Formula	Symmetry	Method	CoV–CoNb mixing energy (P4/mmm endmembers as reference) [meV atom⁻¹]
Co2NbV	P4/mmm, tetragonal	RPA@r2SCAN	17.72